First-principles data

| formula | space group | theory | result |
|---|---|---|---|
| TiNb2Se2S4 | R3m | r2SCAN+rVV10 | mean Ti Bader volume 9.6 Å³; mean Nb Bader volume 12.8 Å³; mean Se Bader volume 27.2 Å³; mean S Bader volume 24.0 Å³ |
| monoclinic Ba2Pr2Co4O11 (barium praseodymium cobalt oxide) | P2/m | r2SCAN+U | mean Ba Bader volume 21.3 Å³; mean Pr Bader volume 16.0 Å³; mean Co Bader volume 8.3 Å³; mean O Bader volume 12.0 Å³ |
| Gd3Si6N11 | P4bm | r²SCAN | mean Gd Bader volume 15.4 Å³; mean Si Bader volume 3.1 Å³; mean N Bader volume 16.0 Å³ |
| monoclinic Ca2CuRuO6 (calcium copper ruthenium oxide) | P2_1/c | r2SCAN+U | mean Ca Bader volume 11.0 Å³; mean Cu Bader volume 8.0 Å³; mean Ru Bader volume 9.5 Å³; mean O Bader volume 11.9 Å³ |